Simulation summary

crystal; symmetry; case; functional; remark; result
V6MoRu; P4/mmm; point defect Ti_V (site 1 of 3), 1 in 24; BEEF-vdW; doubtful: it includes the strain energy of another functional's geometry; substitution energy 0.31 eV
Ti3Fe2Pd(1 1 0); P4/mmm; 10.1 Å film; HSE; -; density of states within about 0.2 eV of the Fermi level 0.435 states/eV per atom
V5Pd; C2/m; -; r2SCAN+D3(BJ); doubtful: it includes the strain energy of another functional's geometry; formation energy -0.13 eV/atom
CuInSn; R-3m; point defect H_i^0, 24-atom cell, from the pure elements; LDA; doubtful: it includes the strain energy of another functional's geometry; formation energy 0.37 eV
HgGa2Po4; I-4; -; r²SCAN; -; "lattice constant a 6.375 Å; lattice constant c 12.25 Å"
zinc-blende AlAs; -; point defect Li_Al, 1 in 16; r²SCAN; doubtful: the moment doesn't fit the electron count, so bands are partly filled on this k-mesh; "net spin moment of the cell 0.889 μB; largest spin moment on one atom 0.067 μB"
Ca2Au4Zn3Sn; P-4m2; neutral Ca-on-Zn antisite (5-fold site), 30-atom cell, from the pure elements; r2SCAN+SOC; doubtful: it includes the strain energy of another functional's geometry; formation energy 0.56 eV
SrAu4Sn; F-43m; point defect La_Sr, 1 in 4; r²SCAN; -; "lattice constant a 8.022 Å; mean distance from the doped site to its 16 nearest neighbours 3.362 Å; change in volume per atom -0.028 %"
WZnAl2; I4/mmm; Ga substituting for Al, 1 in 18; optPBE-vdW; -; density of states within about 0.4 eV of the Fermi level 0.109 states/eV per atom
MgPt5Al2(1 0 0); I4/mmm; 4.0 Å film; HSE; doubtful; work function 4.60 eV
Ag2GaS3; Cc; -; PET-OMat-S (machine-learned potential); -; formation energy -0.30 eV/atom
CdZnTe2; P3m1; -; MACE-MPA-0 (machine-learned potential); -; bulk modulus 39 GPa
Ti2MoMn3(1 1 0); P4/mmm; 8.3 Å film; WC; doubtful: it includes the strain energy of another functional's geometry; surface energy 3.08 J/m2
InGa3Al4As8; Pm; point defect As_Ga^0 (site 1 of 3), 32-atom cell; MN12-SX; -; calculated gap between filled and empty levels 0.183 eV
HfZr3Sb2P2; P3m1; point defect Se_P (next to 3 Hf and 3 Zr), 1 in 8; TM; -; density of states within about 0.4 eV of the Fermi level 0.272 states/eV per atom
La6C2BiSb; Fm-3m; -; r²SCAN; -; formation energy -0.70 eV/atom
Hf4C3S; R-3m; point defect V_Hf^0 (3-fold site), 32-atom cell; r²SCAN; -; "mean outward shift of the defect site's first shell of neighbours 0.104 Å; largest shift of a host atom 0.104 Å"
MnFe2Co2(0 1 0); Fmmm; 7.9 Å film; r²SCAN; -; "mean distance to the nearest neighbour 2.451 Å; distance between the film's outermost nuclei 6.836 Å; shortest distance between two atoms 2.397 Å"
Sn3PbSi2; I-4m2; -; N12-SX; -; calculated band gap 0.00 eV
IrRh3Al12; Imm2; -; r²SCAN; -; formation energy -0.72 eV/atom
Mn2IrCo2CuAl2; P-4m2; -; TASK; -; net magnetic moment 1.25 μB/atom
ZrMo2ReS8; Pmm2; -; rVV10; -; density of states within about 0.4 eV of the Fermi level 0.474 states/eV per atom
Zr2InN; P6_3/mmc; point defect As_N, 1 in 8; MS-B86bl; -; density of states within about 0.4 eV of the Fermi level 0.406 states/eV per atom
SrIrNiZn; R3m; point defect Ni_i^0, 32-atom cell; GGA-PBEsol; -; density of states within about 0.4 eV of the Fermi level 0.717 states/eV per atom
Ba2ZnSn; Fm-3m; -; MACE-MPA-0+D3(BJ) (machine-learned potential); -; lowest optical phonon at the zone centre (negative if imaginary) 62.43 cm⁻¹
Co3PdNi; R3m; (11-20) surface, 6.4 Å film; HSE; doubtful: the run may have ended in a false, metastable or unconverged electronic or spin state; net magnetic moment 1.46 μB/atom
IrPd3As8; R-3; -; GGA-PBEsol; -; lowest optical phonon at the zone centre (negative if imaginary) 91.88 cm⁻¹
CdSnCl6(11-20); R-3; 9.4 Å film; optB86b-vdW; -; electron affinity 6.36 eV
Co3Al4(0001); R-3m; 19.2 Å film; HSE03; -; density of states within about 0.2 eV of the Fermi level 0.558 states/eV per atom
CaMgS2(0 0 1); Cmcm; 13.7 Å film; rev-vdW-DF2; -; electron affinity 2.43 eV
ZnS; Cm; point defect C_S (site 4 of 5), 1 in 20; r2SCAN+D3(BJ)-ATM; doubtful: the moment doesn't fit the electron count, so bands are partly filled on this k-mesh; "net spin moment of the cell 1.778 μB; largest spin moment on one atom 0.760 μB"
Ir3Cu4Al3; P-1; point defect Ag_Cu (next to 4 Al, 4 Cu and 3 Ir), 1 in 12; OFR2; -; substitution energy 0.46 eV